1. trigonal CaYCu2Ge2 [P-3m1, trigonal], neutral Y on the Cu site, 24-atom cell: vdW-DF-C09 mean density of states in a window of roughly ±0.4 eV centred on EF 0.404 states/eV per atom
2. orthorhombic LaNi4Si [Cmmm, orthorhombic]: HISS mean density of states in a window of roughly ±0.4 eV centred on EF 0.371 states/eV per atom
3. rock-salt indium monoselenide, Na replacing In, 1 in 16: DFT (PBEsol) mean density of states in a window of roughly ±0.4 eV centred on EF 0.406 states/eV per atom
4. LaGa2 [Fd-3m], Pb substituting for Ga, 3.12% Pb: HSE06 hybrid DFT mean density of states in a window of roughly ±0.4 eV centred on EF 0.397 states/eV per atom
5. Rh2Al3In3 [Pmc21]: optPBE-vdW mean density of states in a window of roughly ±0.4 eV centred on EF 0.384 states/eV per atom, alloy formation enthalpy from the Pnma parent compounds RhIn3 and RhAl3 57.54 meV/atom
6. Au12Ag3Al [P4/mmm]: DFT (PBEsol) mean density of states in a window of roughly ±0.4 eV centred on EF 0.300 states/eV per atom
7. tetragonal HfAgZn [I4mm, tetragonal], neutral H interstitial defect, 27-atom cell: DFT (PBEsol) mean density of states in a window of roughly ±0.4 eV centred on EF 0.690 states/eV per atom
8. tetragonal SrAuP [I-4m2, tetragonal]: SOGGA mean density of states in a window of roughly ±0.4 eV centred on EF 0.239 states/eV per atom
9. cubic SnPtGe [F-43m, cubic]: r2SCAN+SOC mean density of states in a window of roughly ±0.4 eV centred on EF 0.379 states/eV per atom
10. Hf3Cu [P4/mmm], Zr substituting for Hf (13-fold site), 1 in 24: HSE06 hybrid DFT mean density of states in a window of roughly ±0.4 eV centred on EF 0.676 states/eV per atom
11. Mg3HfIn4 [C2/m], Pb substituting for Mg (next to 4 Hf and 8 In), 1 in 12: r2SCAN meta-GGA mean density of states in a window of roughly ±0.4 eV centred on EF 0.434 states/eV per atom
12. monoclinic Mg2Y2Cu [C2/c, monoclinic], neutral Cu on the Y site, 30-atom cell: HISS mean density of states in a window of roughly ±0.4 eV centred on EF 0.595 states/eV per atom
13. monoclinic Pd3Ni3Ag2Sn4 [P2/m, monoclinic], neutral Pd monovacancy (14-fold site), 24-atom cell: optB88-vdW mean density of states in a window of roughly ±0.4 eV centred on EF 0.413 states/eV per atom
14. cubic Ba2ScTiO6 [Fm-3m, cubic], neutral H interstitial defect, 30-atom cell: r2SCAN meta-GGA mean density of states in a window of roughly ±0.4 eV centred on EF 0.444 states/eV per atom, spin polarization near the Fermi level -44.89 %, net magnetic moment of the simulation cell (spin only) 1.987 Bohr magnetons, maximum site-projected spin moment 0.162 Bohr magnetons
15. trigonal Pt2NiTe6 [P-31m, trigonal]: BEEF-vdW mean density of states in a window of roughly ±0.4 eV centred on EF 0.476 states/eV per atom
16. TaW6Al [P4/mmm], Si substituting for Al, 1 in 4: r2SCAN+D3(BJ)-ATM mean density of states in a window of roughly ±0.4 eV centred on EF 0.640 states/eV per atom
17. tetragonal CaAg2AlS4 [I-42m, tetragonal], neutral Ag monovacancy, 32-atom cell: rMS-RPBEl mean density of states in a window of roughly ±0.4 eV centred on EF 0.257 states/eV per atom
18. tetragonal Rb2NaHgF6 [I4/m, tetragonal], Ba replacing Rb, 1 in 6: r2SCAN meta-GGA mean density of states in a window of roughly ±0.4 eV centred on EF 0.458 states/eV per atom
19. Sr3ScTa2O9 [P-3m1]: rev-vdW-DF2 mean density of states in a window of roughly ±0.4 eV centred on EF 0.185 states/eV per atom
20. rhombohedral Ti4V3C3N4 [R3m, rhombohedral], Mn replacing vanadium (site 3 of 3), 16.7% Mn: N12 (remark: doubtful: the result may owe much to the strain of another method's geometry) mean density of states in a window of roughly ±0.4 eV centred on EF 0.562 states/eV per atom
21. cubic PtAu7 [Fm-3m, cubic], neutral Au interstitial, 32-atom cell: SOGGA11 mean density of states in a window of roughly ±0.4 eV centred on EF 0.282 states/eV per atom
22. orthorhombic Sr5Au2Ga [Fmmm, orthorhombic], Hg replacing Ga, 1 in 4: mBEEF mean density of states in a window of roughly ±0.4 eV centred on EF 0.737 states/eV per atom
23. tetragonal Ti3Se2 [I4/mmm, tetragonal], Te replacing Se, 1 in 10: r2SCAN+D3(BJ) mean density of states in a window of roughly ±0.4 eV centred on EF 0.572 states/eV per atom
24. tetragonal Sc2Cu2In [P4/mbm, tetragonal], Pt replacing Cu, 1 in 12: AM05 mean density of states in a window of roughly ±0.4 eV centred on EF 0.682 states/eV per atom
25. tetragonal Cr4Ga [I4/m, tetragonal], vanadium replacing Cr, 5% V: HSE06 hybrid DFT (remark: doubtful: the average over energy may be far from the value at the Fermi level itself, and can even change the other way) mean density of states in a window of roughly ±0.4 eV centred on EF 0.430 states/eV per atom
26. trigonal Co2Ga3 [P-3m1, trigonal]: HSE12s mean density of states in a window of roughly ±0.4 eV centred on EF 0.558 states/eV per atom, arithmetic mean of the Voigt and Reuss shear moduli 58.51 GPa, Hill-averaged Young's modulus 156.7 GPa, elastic modulus C11 261.4 GPa, elastic modulus C12 121.7 GPa, elastic modulus C13 90.69 GPa
27. Ca3LaAl8 [R3m], Ta substituting for Ca (next to 12 Al, 3 Ca and 1 La), 8.33% Ta: HSE06 hybrid DFT mean density of states in a window of roughly ±0.4 eV centred on EF 0.405 states/eV per atom
28. triclinic Pd7Cu4In [P-1, triclinic], neutral Pd on the Cu site (next to 3 Cu and 9 Pd), 24-atom cell: r2SCAN meta-GGA (remark: doubtful: the average over energy may be far from the value at the Fermi level itself, and can even change the other way) mean density of states in a window of roughly ±0.4 eV centred on EF 0.634 states/eV per atom
29. monoclinic Pd2Au7CuSn6 [Pm, monoclinic], Li replacing Au (site 6 of 7), 1 in 14: r2SCAN meta-GGA mean density of states in a window of roughly ±0.4 eV centred on EF 0.333 states/eV per atom
30. orthorhombic RbUAuTe3 [Cmcm, orthorhombic]: r2SCAN meta-GGA mean density of states in a window of roughly ±0.4 eV centred on EF 0.316 states/eV per atom, spin polarization near the Fermi level 88.89 %, maximum site-projected spin moment 2.219 Bohr magnetons
31. tetragonal Ag3SnSe4 [I-42m, tetragonal], Cu replacing Ag (site 2 of 2), 1 in 12: N12 mean density of states in a window of roughly ±0.4 eV centred on EF 0.550 states/eV per atom
32. monoclinic Pt6Ge3Si [C2/m, monoclinic], Pd replacing Pt (next to 3 Ge, 5 Pt and 2 Si), 1 in 18: optB88-vdW mean density of states in a window of roughly ±0.4 eV centred on EF 0.358 states/eV per atom